Calculated properties

SiC (P63mc), As_C at the (4,4) quadruple Shockley stacking fault (4SSF) on (0001), 4H, Zhdanov sequence running toward the Si face, q = +1, with respect to the same defect at the bulk cubic site on the polar fault's low-energy side | HSE06 on r2SCAN geometries (VASP) (remark: not checked against measurements; uncertain by about 0.01 eV from the potential step across the fault) | E_site at d = 0.9 Å from the fault center (cation-face side, hexagonal layer): 0.138 eV | relative energy of the site in a cubic-stacked layer 1.6 Å from the fault centre towards the anion-terminated face: 0.173 eV | relative energy of the site in a cubic-stacked layer 4.1 Å from the fault centre towards the anion-terminated face: 0.106 eV
BP (F-43m), Al substituting for B at the (111) coherent twin boundary, rotation twin, charge state 0, relative to the same site in the bulk | r2SCAN (VASP) (remark: not checked against measurements) | relative energy of the site in a hexagonally stacked layer 1.0 Å from the fault centre towards the anion-terminated face: -0.095 eV | site energy at 1.6 Å from the fault center toward the cation face (cubic stacking): -0.106 eV | relative energy of the site in a cubic-stacked layer 3.6 Å from the fault centre towards the anion-terminated face: 0.023 eV | site energy at 4.3 Å from the fault center toward the cation face (cubic stacking): 0.008 eV | site energy at 6.9 Å from the fault center toward the cation face (cubic stacking): 0.001 eV
InP (F-43m), N substituting for P at the (111) coherent twin boundary, rotation twin, charge state 0, relative to the same site in the bulk | PBEsol on rescaled r2SCAN geometries (VASP) (remark: not checked against measurements) | E_site at d = 1.3 Å from the fault center (cation-face side, hexagonal layer): -0.013 eV | relative energy of the site in a cubic-stacked layer 2.1 Å from the fault centre towards the anion-terminated face: 0.009 eV
AlP (F-43m), Ca on Al's site at the intrinsic stacking fault on (111), charge -1, relative to its site in the bulk on the polar fault's lower-energy side | r2SCAN (VASP) (remark: not checked against measurements; uncertain by about 0.005 eV from the potential step across the fault) | E_site at d = 0.4 Å from the fault center (cation-face side, hexagonal layer): -0.144 eV | relative energy of the site in a hexagonally stacked layer 2.8 Å from the fault centre towards the anion-terminated face: -0.036 eV | site energy at 3.6 Å from the fault center toward the cation face (cubic stacking): -0.080 eV | relative energy of the site in a cubic-stacked layer 5.9 Å from the fault centre towards the anion-terminated face: -0.001 eV | site energy at 9.9 Å from the fault center toward the cation face (cubic stacking): 0.068 eV
GaP (F-43m), Ge on Ga's site at the intrinsic stacking fault on (111), charge +1, relative to its site in the bulk on the polar fault's lower-energy side | HSE06 on r2SCAN geometries (VASP) (remark: not checked against measurements; uncertain by about 0.005 eV from the potential step across the fault) | E_site at d = 0.4 Å from the fault center (cation-face side, hexagonal layer): 0.002 eV | relative energy of the site in a hexagonally stacked layer 2.8 Å from the fault centre towards the anion-terminated face: 0.011 eV | site energy at 3.6 Å from the fault center toward the cation face (cubic stacking): -0.005 eV
Ru (Fm-3m), Y substituting for Ru at an intrinsic stacking fault (ISF) on (111), relative to the bulk site | r2SCAN (VASP) (remark: not checked against measurements) | E_seg (hexagonal stacking, 1.1 Å from the fault midplane): 0.890 eV | segregation energy in a cubic-stacked layer 3.2 Å from the fault centre: 0.204 eV | segregation energy in a cubic-stacked layer 5.4 Å from the fault centre: -0.111 eV | segregation energy in a cubic-stacked layer 9.8 Å from the fault centre: -0.023 eV
Cu (Fm-3m), solute Al on the (100) surface, unreconstructed, with the step along [011], on the vicinal (9 -1 1) surface with terraces 11.4 Å wide, one Al per 7.6 Å of step, relative to Al in place of a top-layer Cu atom in the terrace's middle | RPBE on rescaled PBEsol geometries (remark: not checked against measurements) | relative energy of the solute on a step-edge Cu lattice site: 0.06 eV | site energy for substitution of a top-layer Cu atom at the foot of the step: -0.10 eV | site energy of the solute adsorbed at the step, with a bulk reservoir for the extra copper atom: 0.39 eV | E_site (solute adatom on the terrace, μ_Cu = E_bulk per atom): 0.84 eV
Al (Fm-3m), Ga substituting for Al at an intrinsic stacking fault (ISF) on (111), relative to the bulk site | PBEsol on rescaled r2SCAN geometries (VASP) (remark: not checked against measurements) | E_seg (hexagonal stacking, 1.2 Å from the fault midplane): -0.031 eV | segregation energy in a cubic-stacked layer 3.5 Å from the fault centre: 0.001 eV